Relaxed structures from a DFT study of the ligand transfer F* + TiCl4 → Cl* + TiFCl3, which hands Cl to a top Al atom (originally bonded to 2 O and 2 F; already with 1 Cl in place of as many F) on fluorinated α-Al2O3(0001), with 10.2 F per nm²

They can include metastable forms and reference structures, such as a clean host or a free molecule. Learned potentials proposed many of the starting structures, and made any amorphous part.

A slab (Al56Cl5F27O70Ti), relaxed in r2SCAN+rVV10 with the first 42 atoms held:
159
Lattice="12.5758 0 0 -6.2879 10.891 0 0 0 30" pbc="T T F"
F 8.126 1.446 6.001
F 3.639 3.002 6.001
F -0.848 4.56 6
F 7.23 6.113 6.001
F 2.74 7.672 6
F -1.755 9.225 6
F 6.331 10.783 6
Al 0.031 0.167 7.603
Al 8.114 1.724 7.604
Al 3.624 3.28 7.603
Al -0.867 4.836 7.604
Al 7.217 6.391 7.604
Al 2.726 7.947 7.604
Al -1.766 9.503 7.603
F 8.436 0.029 8.319
F 3.944 1.584 8.319
F -0.547 3.14 8.318
F 7.538 4.697 8.318
F 3.046 6.253 8.318
F -1.445 7.808 8.318
F 6.639 9.364 8.318
O 11.106 0.622 8.385
O 1.325 1.072 8.357
O 6.614 2.178 8.385
O 9.409 2.628 8.357
O 2.123 3.734 8.385
O 4.918 4.184 8.357
O -2.368 5.29 8.385
O 0.427 5.74 8.357
O 5.716 6.846 8.385
O -4.065 7.295 8.357
O 1.225 8.402 8.385
O 4.02 8.852 8.357
O -3.267 9.957 8.384
O -0.472 10.407 8.357
Al 5.508 1.033 9.221
Al 1.017 2.589 9.221
Al 9.102 4.145 9.221
Al 4.61 5.701 9.221
Al 0.118 7.257 9.221
Al -4.372 8.813 9.221
Al 3.712 10.369 9.221
Al 2.662 0.47 9.542
Al 10.748 2.026 9.543
Al 6.254 3.581 9.544
Al 1.765 5.138 9.542
Al -2.727 6.693 9.541
Al 5.356 8.249 9.544
Al 0.867 9.805 9.542
O 4.29 0.109 10.469
O 6.814 0.526 10.488
O 9.611 0.9 10.469
O -0.201 1.662 10.468
O 2.322 2.078 10.487
O 5.117 2.455 10.469
O 7.881 3.222 10.468
O 10.405 3.639 10.483
O 0.629 4.011 10.463
O 3.391 4.779 10.467
O 5.915 5.193 10.487
O 8.711 5.568 10.466
O -1.103 6.337 10.461
O 1.425 6.752 10.485
O 4.22 7.124 10.47
O 6.983 7.89 10.468
O -3.069 8.306 10.488
O -0.27 8.681 10.467
O 2.493 9.445 10.47
O 5.016 9.862 10.49
O -4.762 10.235 10.468
Al 0.017 0.01 11.296
Al 8.099 1.567 11.295
Al 3.604 3.123 11.298
Al -0.882 4.68 11.29
Al 7.2 6.232 11.293
Al 2.709 7.787 11.299
Al -1.781 9.345 11.294
Al 5.374 1.031 11.822
Al 0.885 2.588 11.824
Al 8.971 4.142 11.819
Al 4.47 5.697 11.825
Al -0.012 7.255 11.816
Al -4.504 8.809 11.821
Al 3.581 10.366 11.822
O 11.154 0.517 12.636
O 6.663 2.069 12.629
O 9.187 2.486 12.65
O -0.637 3.249 12.627
O 2.182 3.621 12.617
O -2.322 5.181 12.627
O 0.2 5.608 12.628
O 5.761 6.737 12.629
O 8.288 7.151 12.65
O -1.522 7.92 12.647
O 1.273 8.296 12.632
O -3.218 9.851 12.63
O 8.358 0.139 12.655
O 1.104 0.931 12.66
O 3.865 1.693 12.658
O 4.698 4.041 12.651
O 7.459 4.806 12.651
O 2.96 6.358 12.661
O 3.798 8.709 12.654
O 6.56 9.476 12.652
O -0.693 10.265 12.652
Al 2.731 0.571 13.585
Al 10.821 2.136 13.575
Al 6.32 3.68 13.577
Al 1.807 5.22 13.6
Al -2.654 6.788 13.571
Al 5.424 8.35 13.578
Al 0.933 9.904 13.581
Al 12.46 0.012 13.893
Al 7.969 1.563 13.888
Al 3.469 3.121 13.892
Al -0.996 4.67 13.883
Al 7.07 6.226 13.885
Al 2.576 7.779 13.893
Al -1.91 9.339 13.886
O 6.858 0.422 14.738
O 10.46 3.535 14.732
F 0.582 4.142 14.671
O 5.966 5.086 14.735
O 1.468 6.649 14.743
O -3.014 8.194 14.726
O 5.067 9.759 14.739
F 9.532 1.016 14.805
O -0.418 1.535 14.773
O 2.374 1.982 14.759
F 5.046 2.565 14.798
O 7.663 3.077 14.762
O 3.176 4.633 14.768
F 8.633 5.678 14.813
O -1.322 6.185 14.757
F 4.144 7.237 14.816
O 6.76 7.74 14.759
F -0.348 8.789 14.813
O 2.275 9.301 14.767
F -4.832 10.324 14.799
O -2.218 10.853 14.765
Al 5.358 0.871 15.527
Al 8.959 3.984 15.508
Al 4.467 5.54 15.512
Al -0.036 7.088 15.518
Al -4.514 8.63 15.508
Al 3.565 10.218 15.51
Al 0.897 2.295 15.66
F 0.748 3.454 16.938
F 8.951 4.213 17.123
F 4.462 5.782 17.126
F -0.064 7.332 17.13
F -4.502 8.798 17.129
F 3.565 10.521 17.114
Cl 1.088 0.848 17.448
Cl 5.306 1.185 17.571
Ti 0.87 2.736 18.922
Cl 2.547 4.074 19.209
Cl -1.04 3.693 19.274
Cl 1.041 1.406 20.632

A slab (Al56Cl5F27O70Ti), relaxed in r2SCAN+rVV10 with the first 42 atoms held:
159
Lattice="12.5758 0 0 -6.2879 10.891 0 0 0 30" pbc="T T F"
F 8.126 1.446 6.001
F 3.639 3.002 6.001
F -0.848 4.56 6
F 7.23 6.113 6.001
F 2.74 7.672 6
F -1.755 9.225 6
F 6.331 10.783 6
Al 0.031 0.167 7.603
Al 8.114 1.724 7.604
Al 3.624 3.28 7.603
Al -0.867 4.836 7.604
Al 7.217 6.391 7.604
Al 2.726 7.947 7.604
Al -1.766 9.503 7.603
F 8.436 0.029 8.319
F 3.944 1.584 8.319
F -0.547 3.14 8.318
F 7.538 4.697 8.318
F 3.046 6.253 8.318
F -1.445 7.808 8.318
F 6.639 9.364 8.318
O 11.106 0.622 8.385
O 1.325 1.072 8.357
O 6.614 2.178 8.385
O 9.409 2.628 8.357
O 2.123 3.734 8.385
O 4.918 4.184 8.357
O -2.368 5.29 8.385
O 0.427 5.74 8.357
O 5.716 6.846 8.385
O -4.065 7.295 8.357
O 1.225 8.402 8.385
O 4.02 8.852 8.357
O -3.267 9.957 8.384
O -0.472 10.407 8.357
Al 5.508 1.033 9.221
Al 1.017 2.589 9.221
Al 9.102 4.145 9.221
Al 4.61 5.701 9.221
Al 0.118 7.257 9.221
Al -4.372 8.813 9.221
Al 3.712 10.369 9.221
Al 2.662 0.47 9.542
Al 10.748 2.026 9.541
Al 6.255 3.582 9.543
Al 1.765 5.138 9.543
Al -2.728 6.693 9.543
Al 5.358 8.249 9.541
Al 0.866 9.805 9.54
O 4.288 0.112 10.467
O 6.812 0.527 10.487
O 9.612 0.902 10.466
O -0.202 1.667 10.47
O 2.321 2.083 10.491
O 5.12 2.457 10.469
O 7.883 3.222 10.469
O 10.407 3.637 10.489
O 0.629 4.012 10.47
O 3.393 4.773 10.47
O 5.916 5.189 10.489
O 8.711 5.566 10.47
O -1.102 6.332 10.47
O 1.422 6.75 10.483
O 4.222 7.122 10.463
O 6.984 7.89 10.467
O -3.068 8.304 10.486
O -0.272 8.679 10.465
O 2.49 9.449 10.46
O 5.018 9.864 10.484
O -4.763 10.235 10.468
Al 0.015 0.009 11.297
Al 8.1 1.566 11.293
Al 3.61 3.12 11.3
Al -0.883 4.677 11.296
Al 7.197 6.234 11.299
Al 2.711 7.791 11.287
Al -1.784 9.345 11.29
Al 5.378 1.031 11.821
Al 0.887 2.587 11.822
Al 8.968 4.143 11.822
Al 4.477 5.698 11.825
Al -0.013 7.253 11.819
Al -4.512 8.808 11.824
Al 3.582 10.368 11.814
O 8.359 0.142 12.645
O 11.154 0.517 12.63
O 6.663 2.073 12.629
O 2.174 3.628 12.639
O -2.321 5.18 12.632
O 2.955 6.362 12.624
O 5.774 6.732 12.618
O -1.525 7.917 12.65
O 1.27 8.294 12.625
O 3.792 8.719 12.626
O -3.222 9.849 12.624
O -0.695 10.262 12.643
O 1.103 0.929 12.652
O 3.867 1.7 12.652
O 9.189 2.487 12.654
O -0.624 3.251 12.657
O 4.699 4.042 12.668
O 7.459 4.805 12.663
O 0.204 5.596 12.652
O 8.29 7.152 12.652
O 6.552 9.469 12.657
Al 2.73 0.573 13.573
Al 10.815 2.125 13.581
Al 6.325 3.682 13.589
Al 1.84 5.247 13.576
Al -2.662 6.793 13.577
Al 5.4 8.333 13.595
Al 0.937 9.902 13.566
Al 7.969 1.56 13.885
Al 3.481 3.124 13.902
Al -1.012 4.675 13.892
Al 7.061 6.233 13.895
Al 2.593 7.783 13.878
Al -1.915 9.338 13.881
Al 6.168 10.89 13.89
O 6.862 0.416 14.715
O 2.372 1.978 14.738
O 10.454 3.533 14.742
O 1.476 6.649 14.731
F 4.17 7.248 14.665
O -3.019 8.2 14.733
O 5.06 9.759 14.739
O -2.226 10.854 14.747
F 9.531 1.009 14.813
O -0.422 1.518 14.766
F 5.043 2.531 14.831
O 7.659 3.07 14.77
F 0.551 4.124 14.815
O 3.177 4.656 14.77
O 5.968 5.092 14.764
F 8.638 5.68 14.808
O -1.319 6.191 14.763
O 6.767 7.747 14.767
F -0.352 8.794 14.808
O 2.27 9.298 14.754
F -4.84 10.35 14.81
Al 5.369 0.819 15.532
Al 0.87 2.428 15.512
Al 8.949 3.987 15.511
Al -0.026 7.106 15.505
Al -4.518 8.657 15.51
Al 3.557 10.199 15.517
Al 4.489 5.436 15.653
F 4.443 6.624 16.921
F 0.882 2.695 17.122
F 8.896 4.264 17.119
F -0.028 7.341 17.119
F -4.527 8.918 17.121
F 3.539 10.443 17.129
Cl 4.564 4.02 17.47
Cl 5.424 0.765 17.595
Ti 4.454 5.95 18.913
Cl 2.63 7.084 19.194
Cl 6.231 7.137 19.24
Cl 4.443 4.628 20.64

A slab (Al56Cl5F27O70Ti), relaxed in r2SCAN+rVV10 with the first 42 atoms held:
159
Lattice="12.5758 0 0 -6.2879 10.891 0 0 0 30" pbc="T T F"
F 8.126 1.446 6.001
F 3.639 3.002 6.001
F -0.848 4.56 6
F 7.23 6.113 6.001
F 2.74 7.672 6
F -1.755 9.225 6
F 6.331 10.783 6
Al 0.031 0.167 7.603
Al 8.114 1.724 7.604
Al 3.624 3.28 7.603
Al -0.867 4.836 7.604
Al 7.217 6.391 7.604
Al 2.726 7.947 7.604
Al -1.766 9.503 7.603
F 8.436 0.029 8.319
F 3.944 1.584 8.319
F -0.547 3.14 8.318
F 7.538 4.697 8.318
F 3.046 6.253 8.318
F -1.445 7.808 8.318
F 6.639 9.364 8.318
O 11.106 0.622 8.385
O 1.325 1.072 8.357
O 6.614 2.178 8.385
O 9.409 2.628 8.357
O 2.123 3.734 8.385
O 4.918 4.184 8.357
O -2.368 5.29 8.385
O 0.427 5.74 8.357
O 5.716 6.846 8.385
O -4.065 7.295 8.357
O 1.225 8.402 8.385
O 4.02 8.852 8.357
O -3.267 9.957 8.384
O -0.472 10.407 8.357
Al 5.508 1.033 9.221
Al 1.017 2.589 9.221
Al 9.102 4.145 9.221
Al 4.61 5.701 9.221
Al 0.118 7.257 9.221
Al -4.372 8.813 9.221
Al 3.712 10.369 9.221
Al 2.662 0.471 9.542
Al 10.748 2.027 9.543
Al 6.254 3.581 9.545
Al 1.764 5.137 9.543
Al -2.726 6.693 9.54
Al 5.356 8.248 9.544
Al 0.868 9.805 9.542
O 4.289 0.109 10.469
O 6.814 0.526 10.487
O 9.612 0.9 10.469
O -0.201 1.662 10.468
O 2.322 2.077 10.486
O 5.116 2.455 10.47
O 7.881 3.222 10.467
O 10.405 3.64 10.484
O 0.627 4.01 10.463
O 3.392 4.78 10.466
O 5.915 5.193 10.488
O 8.712 5.569 10.467
O -1.104 6.338 10.459
O 1.426 6.753 10.484
O 4.221 7.124 10.471
O 6.984 7.889 10.47
O -3.069 8.306 10.488
O -0.269 8.682 10.466
O 2.495 9.445 10.47
O 5.017 9.861 10.491
O -4.762 10.234 10.469
Al 0.016 0.01 11.296
Al 8.1 1.567 11.293
Al 3.601 3.124 11.3
Al -0.882 4.681 11.293
Al 7.2 6.231 11.292
Al 2.709 7.787 11.3
Al -1.78 9.345 11.291
Al 5.374 1.033 11.821
Al 0.883 2.587 11.825
Al 8.973 4.14 11.82
Al 4.47 5.695 11.827
Al -0.01 7.256 11.814
Al -4.503 8.81 11.818
Al 3.58 10.366 11.821
O 11.155 0.515 12.639
O 6.662 2.07 12.627
O 9.187 2.485 12.648
O -0.638 3.245 12.633
O 2.183 3.618 12.611
O -2.32 5.18 12.628
O 0.199 5.611 12.622
O 5.762 6.737 12.634
O -1.523 7.922 12.645
O 1.276 8.297 12.63
O -3.219 9.849 12.634
O -0.692 10.266 12.649
O 8.357 0.138 12.651
O 1.102 0.927 12.66
O 3.864 1.692 12.661
O 4.698 4.039 12.65
O 7.458 4.806 12.651
O 2.961 6.36 12.66
O 8.29 7.155 12.656
O 3.8 8.709 12.657
O 6.559 9.472 12.655
Al 2.73 0.575 13.587
Al 10.822 2.133 13.589
Al 6.317 3.678 13.578
Al 1.804 5.22 13.599
Al -2.647 6.784 13.567
Al 5.42 8.349 13.576
Al 0.936 9.904 13.581
Al 12.457 0.015 13.891
Al 7.969 1.566 13.883
Al 3.459 3.115 13.897
Al -0.993 4.668 13.889
Al 7.07 6.219 13.884
Al 2.577 7.778 13.895
Al -1.899 9.344 13.88
O 6.86 0.424 14.731
O 10.458 3.536 14.733
F 0.59 4.162 14.652
O 5.965 5.086 14.738
O 1.47 6.653 14.743
O -2.998 8.193 14.735
O 5.072 9.755 14.747
F 9.539 1.021 14.788
O -0.413 1.518 14.792
O 2.357 1.978 14.76
F 5.041 2.561 14.807
O 7.663 3.078 14.761
O 3.173 4.633 14.754
F 8.636 5.683 14.806
O -1.318 6.189 14.757
F 4.147 7.23 14.825
O 6.762 7.734 14.769
F -0.34 8.793 14.796
O 2.28 9.302 14.768
F -4.829 10.304 14.789
O -2.218 10.852 14.766
Al 5.363 0.866 15.53
Al 8.958 3.986 15.511
Al 4.458 5.525 15.513
Al -0.03 7.088 15.523
Al -4.505 8.636 15.455
Al 3.565 10.224 15.509
Al 0.881 2.333 15.68
F 0.637 3.358 16.947
F 8.917 4.265 17.117
F 4.422 5.699 17.134
F -0.071 7.413 17.119
F -4.472 8.804 17.117
F 3.54 10.599 17.098
Cl 1.454 0.694 17.455
Cl 5.348 1.13 17.579
Cl 5.444 8.349 18.124
Ti -5.651 9.83 18.74
Cl 12 0.172 20.037
Cl -4.185 9.011 20.1

A slab (Al56Cl5F27O70Ti), relaxed in r2SCAN+rVV10 with the first 42 atoms held:
159
Lattice="12.5758 0 0 -6.2879 10.891 0 0 0 30" pbc="T T F"
F 8.126 1.446 6.001
F 3.639 3.002 6.001
F -0.848 4.56 6
F 7.23 6.113 6.001
F 2.74 7.672 6
F -1.755 9.225 6
F 6.331 10.783 6
Al 0.031 0.167 7.603
Al 8.114 1.724 7.604
Al 3.624 3.28 7.603
Al -0.867 4.836 7.604
Al 7.217 6.391 7.604
Al 2.726 7.947 7.604
Al -1.766 9.503 7.603
F 8.436 0.029 8.319
F 3.944 1.584 8.319
F -0.547 3.14 8.318
F 7.538 4.697 8.318
F 3.046 6.253 8.318
F -1.445 7.808 8.318
F 6.639 9.364 8.318
O 11.106 0.622 8.385
O 1.325 1.072 8.357
O 6.614 2.178 8.385
O 9.409 2.628 8.357
O 2.123 3.734 8.385
O 4.918 4.184 8.357
O -2.368 5.29 8.385
O 0.427 5.74 8.357
O 5.716 6.846 8.385
O -4.065 7.295 8.357
O 1.225 8.402 8.385
O 4.02 8.852 8.357
O -3.267 9.957 8.384
O -0.472 10.407 8.357
Al 5.508 1.033 9.221
Al 1.017 2.589 9.221
Al 9.102 4.145 9.221
Al 4.61 5.701 9.221
Al 0.118 7.257 9.221
Al -4.372 8.813 9.221
Al 3.712 10.369 9.221
Al 2.662 0.47 9.542
Al 10.748 2.026 9.543
Al 6.254 3.581 9.544
Al 1.765 5.138 9.542
Al -2.727 6.693 9.541
Al 5.356 8.249 9.543
Al 0.867 9.805 9.542
O 4.29 0.11 10.469
O 6.814 0.526 10.488
O 9.611 0.9 10.469
O -0.201 1.662 10.468
O 2.322 2.078 10.487
O 5.117 2.455 10.47
O 7.882 3.221 10.468
O 10.405 3.639 10.484
O 0.629 4.01 10.463
O 3.391 4.779 10.467
O 5.915 5.193 10.487
O 8.711 5.568 10.466
O -1.103 6.337 10.461
O 1.425 6.752 10.485
O 4.22 7.124 10.47
O 6.983 7.89 10.468
O -3.068 8.306 10.488
O -0.27 8.681 10.467
O 2.493 9.445 10.47
O 5.016 9.862 10.49
O -4.761 10.235 10.468
Al 0.017 0.01 11.296
Al 8.099 1.566 11.295
Al 3.603 3.123 11.298
Al -0.882 4.68 11.29
Al 7.2 6.232 11.292
Al 2.709 7.787 11.299
Al -1.781 9.345 11.294
Al 5.374 1.031 11.822
Al 0.885 2.588 11.824
Al 8.971 4.142 11.819
Al 4.47 5.696 11.825
Al -0.012 7.255 11.816
Al -4.503 8.809 11.82
Al 3.581 10.366 11.822
O 11.154 0.517 12.636
O 6.663 2.069 12.629
O -0.637 3.249 12.627
O 2.182 3.621 12.617
O -2.322 5.181 12.627
O 0.2 5.607 12.628
O 5.761 6.737 12.629
O 8.289 7.152 12.649
O -1.522 7.921 12.648
O 1.273 8.296 12.631
O -3.218 9.851 12.63
O 8.358 0.139 12.656
O 1.104 0.931 12.66
O 3.865 1.693 12.659
O 9.187 2.485 12.651
O 4.698 4.041 12.651
O 7.459 4.806 12.651
O 2.96 6.358 12.66
O 3.798 8.709 12.653
O 6.56 9.476 12.651
O -0.693 10.265 12.653
Al 2.731 0.571 13.585
Al 10.821 2.135 13.576
Al 6.32 3.68 13.577
Al 1.807 5.22 13.599
Al -2.654 6.788 13.571
Al 5.424 8.35 13.576
Al 0.933 9.904 13.581
Al 12.46 0.012 13.893
Al 7.969 1.563 13.889
Al 3.469 3.121 13.893
Al -0.996 4.669 13.883
Al 7.07 6.226 13.885
Al 2.575 7.779 13.892
Al -1.91 9.339 13.887
O 6.857 0.422 14.739
O 10.46 3.535 14.732
F 0.583 4.141 14.671
O 5.965 5.087 14.735
O 1.468 6.648 14.742
O -3.015 8.194 14.727
O 5.068 9.758 14.738
F 9.532 1.015 14.808
O -0.419 1.535 14.774
O 2.373 1.982 14.758
F 5.047 2.565 14.798
O 7.663 3.077 14.762
O 3.177 4.634 14.768
F 8.633 5.679 14.812
O -1.321 6.185 14.757
F 4.144 7.237 14.813
O 6.759 7.74 14.758
F -0.348 8.789 14.813
O 2.274 9.3 14.767
F -4.832 10.325 14.799
O -2.218 10.853 14.765
Al 5.357 0.872 15.527
Al 8.959 3.986 15.508
Al 4.466 5.543 15.512
Al -0.035 7.087 15.518
Al -4.515 8.63 15.507
Al 3.566 10.214 15.511
Al 0.896 2.296 15.66
F 0.741 3.455 16.937
F 8.953 4.219 17.122
F 4.46 5.797 17.123
F -0.059 7.332 17.13
F -4.507 8.798 17.129
F 3.57 10.504 17.116
Cl 1.093 0.851 17.45
Cl 5.299 1.188 17.571
Ti 0.868 2.74 18.922
Cl 2.534 4.093 19.205
Cl -1.05 3.68 19.275
Cl 1.053 1.415 20.634

A slab (Al56Cl5F27O70Ti), relaxed in r2SCAN+rVV10 with the first 42 atoms held:
159
Lattice="12.5758 0 0 -6.2879 10.891 0 0 0 30" pbc="T T F"
F 8.126 1.446 6.001
F 3.639 3.002 6.001
F -0.848 4.56 6
F 7.23 6.113 6.001
F 2.74 7.672 6
F -1.755 9.225 6
F 6.331 10.783 6
Al 0.031 0.167 7.603
Al 8.114 1.724 7.604
Al 3.624 3.28 7.603
Al -0.867 4.836 7.604
Al 7.217 6.391 7.604
Al 2.726 7.947 7.604
Al -1.766 9.503 7.603
F 8.436 0.029 8.319
F 3.944 1.584 8.319
F -0.547 3.14 8.318
F 7.538 4.697 8.318
F 3.046 6.253 8.318
F -1.445 7.808 8.318
F 6.639 9.364 8.318
O 11.106 0.622 8.385
O 1.325 1.072 8.357
O 6.614 2.178 8.385
O 9.409 2.628 8.357
O 2.123 3.734 8.385
O 4.918 4.184 8.357
O -2.368 5.29 8.385
O 0.427 5.74 8.357
O 5.716 6.846 8.385
O -4.065 7.295 8.357
O 1.225 8.402 8.385
O 4.02 8.852 8.357
O -3.267 9.957 8.384
O -0.472 10.407 8.357
Al 5.508 1.033 9.221
Al 1.017 2.589 9.221
Al 9.102 4.145 9.221
Al 4.61 5.701 9.221
Al 0.118 7.257 9.221
Al -4.372 8.813 9.221
Al 3.712 10.369 9.221
Al 2.661 0.47 9.543
Al 10.749 2.026 9.541
Al 6.255 3.581 9.544
Al 1.766 5.138 9.544
Al -2.729 6.693 9.544
Al 5.358 8.249 9.542
Al 0.866 9.805 9.54
O 4.288 0.111 10.467
O 6.812 0.527 10.487
O 9.611 0.903 10.466
O -0.202 1.667 10.469
O 2.321 2.083 10.491
O 5.118 2.457 10.47
O 7.883 3.223 10.469
O 10.407 3.638 10.489
O 0.629 4.012 10.47
O 3.393 4.773 10.471
O 5.916 5.189 10.489
O 8.71 5.567 10.471
O -1.101 6.332 10.469
O 1.422 6.75 10.483
O 4.222 7.122 10.463
O 6.985 7.89 10.467
O -3.068 8.304 10.486
O -0.272 8.679 10.465
O 2.49 9.448 10.46
O 5.018 9.864 10.484
O -4.763 10.235 10.468
Al 0.014 0.009 11.296
Al 8.1 1.566 11.293
Al 3.609 3.12 11.302
Al -0.883 4.677 11.297
Al 7.196 6.235 11.3
Al 2.711 7.792 11.288
Al -1.783 9.345 11.29
Al 5.377 1.031 11.822
Al 0.887 2.587 11.822
Al 8.967 4.143 11.822
Al 4.478 5.698 11.826
Al -0.012 7.253 11.819
Al -4.512 8.808 11.823
Al 3.581 10.368 11.814
O 8.359 0.142 12.644
O 11.153 0.517 12.628
O 6.662 2.075 12.629
O 2.173 3.628 12.64
O -2.321 5.18 12.633
O 2.955 6.36 12.627
O 5.777 6.732 12.617
O 1.271 8.293 12.625
O 3.792 8.719 12.625
O -3.222 9.848 12.624
O -0.695 10.262 12.643
O 1.103 0.93 12.651
O 3.867 1.699 12.653
O 9.188 2.487 12.653
O -0.624 3.251 12.656
O 4.698 4.042 12.669
O 7.459 4.805 12.664
O 0.204 5.597 12.653
O 8.291 7.152 12.653
O -1.524 7.917 12.65
O 6.553 9.469 12.657
Al 2.729 0.572 13.574
Al 10.814 2.125 13.58
Al 6.324 3.684 13.59
Al 1.839 5.246 13.578
Al -2.662 6.793 13.578
Al 5.401 8.333 13.595
Al 0.938 9.901 13.566
Al 12.455 -0.001 13.888
Al 7.968 1.56 13.884
Al 3.48 3.122 13.904
Al -1.012 4.674 13.892
Al 7.063 6.234 13.896
Al 2.595 7.783 13.88
Al -1.914 9.338 13.88
O 6.862 0.415 14.714
O 2.37 1.977 14.739
O 10.454 3.533 14.741
O 1.477 6.649 14.733
F 4.177 7.25 14.659
O -3.018 8.2 14.734
O 5.06 9.76 14.738
O -2.225 10.854 14.748
F 9.53 1.01 14.809
O -0.424 1.518 14.764
F 5.042 2.531 14.833
O 7.658 3.071 14.767
F 0.549 4.123 14.817
O 3.175 4.649 14.778
O 5.963 5.098 14.764
F 8.636 5.678 14.815
O -1.32 6.19 14.764
O 6.77 7.748 14.768
F -0.35 8.794 14.806
O 2.272 9.297 14.755
F -4.84 10.352 14.807
Al 5.37 0.819 15.533
Al 0.868 2.426 15.513
Al 8.95 3.983 15.512
Al -0.025 7.105 15.505
Al -4.517 8.662 15.508
Al 3.558 10.201 15.516
Al 4.482 5.435 15.656
F 4.305 6.619 16.919
F 0.871 2.685 17.124
F 8.898 4.227 17.125
F -0.035 7.345 17.118
F -4.528 8.929 17.118
F 3.545 10.455 17.127
Cl 4.669 4.042 17.481
Cl 5.438 0.77 17.595
Ti 4.4 5.966 18.915
Cl 2.465 6.879 19.225
Cl 6.023 7.366 19.212
Cl 4.585 4.666 20.648
